{"compound": "TaVMo", "space_group": "Imma", "system": "(031) surface", "method": "r²SCAN", "vacuum work function [eV]": 4.0}
{"compound": "Li6PdZn2(12-32) surface", "space_group": "R-3m", "method": "r²SCAN", "vacuum work function [eV]": 3.2}
{"compound": "Sc5AlSe4", "space_group": "I4/m", "system": "(001) surface", "method": "r²SCAN", "vacuum work function [eV]": 3.4}
{"compound": "Co8Zn(211) surface", "space_group": "I4/mmm", "method": "r²SCAN", "vacuum work function [eV]": 4.5}
{"compound": "La2IrGe3", "space_group": "P6/mmm", "system": "(20-21) surface", "method": "r²SCAN", "vacuum work function [eV]": 3.5}
{"compound": "Ti6CN(2-1-12) surface", "space_group": "P-31c", "method": "r²SCAN", "vacuum work function [eV]": 3.9}
{"compound": "Mg2RhCu3(01-15) surface", "space_group": "R-3m", "method": "r²SCAN", "vacuum work function [eV]": 4.2}
{"compound": "NbAs2 (niobium diarsenide)", "space_group": "C2/m", "system": "(20-1) surface plane", "method": "r²SCAN", "vacuum work function [eV]": 5.0}
{"compound": "D022 tantalum trialuminide(110) surface", "space_group": "I4/mmm", "method": "r²SCAN", "vacuum work function [eV]": 4.0, "lab value": "TaAl3 (phase not stated): work function = 3 eV (1500 K, approximate)"}
{"compound": "Hf3Zr2Ni2(40-1) surface", "space_group": "C2/m", "system": "without spin polarization", "method": "r²SCAN", "vacuum work function [eV]": 4.3}
{"compound": "ZrNbGa(10-12) surface", "space_group": "P6_3/mmc", "method": "r²SCAN", "vacuum work function [eV]": 4.0}
{"compound": "FeCo2B(122) surface", "space_group": "Pnma", "method": "r²SCAN", "vacuum work function [eV]": 4.7}
{"compound": "SrZnSn2", "space_group": "P21/m", "system": "(111) surface", "method": "r²SCAN", "vacuum work function [eV]": 3.8}
{"compound": "rutile-type iridium(IV) oxide(310) surface", "method": "r²SCAN", "vacuum work function [eV]": 5.8}
{"compound": "Mn2Pd5Zn", "space_group": "Pbam", "system": "(041) surface", "method": "r²SCAN", "vacuum work function [eV]": 4.6}
{"compound": "Hf3Co4Ge2Si2(121) surface", "space_group": "Immm", "method": "r²SCAN", "vacuum work function [eV]": 4.4}
{"compound": "theta-dinickel silicide(11-20) surface", "system": "without spin polarization", "method": "r²SCAN", "vacuum work function [eV]": 5.1, "lab value": "Ni2Si (Pnma): work function = 4.9 eV"}
{"compound": "Sc2C", "space_group": "P-3m1", "system": "(01-12) surface", "method": "r²SCAN", "vacuum work function [eV]": 3.1}
{"compound": "Zr2S3(001) surface", "space_group": "C2/m", "method": "r²SCAN", "vacuum work function [eV]": 3.1}
{"compound": "MgRh2Sn(110) surface", "space_group": "Fm-3m", "method": "r²SCAN", "vacuum work function [eV]": 4.5}
{"compound": "Ni5O4(AsO4)2(130) surface", "space_group": "C2/m", "method": "r²SCAN", "vacuum work function [eV]": 6.0}
{"compound": "Hf2Ti2C3", "space_group": "C2/m", "system": "(201) surface", "method": "r²SCAN", "vacuum work function [eV]": 3.4}
{"compound": "GdFeAl4(120) surface", "space_group": "P2_1/m", "method": "r²SCAN", "vacuum work function [eV]": 4.1}
{"compound": "Sr2AuIn5(150) surface", "space_group": "Cmcm", "method": "r²SCAN", "vacuum work function [eV]": 3.7}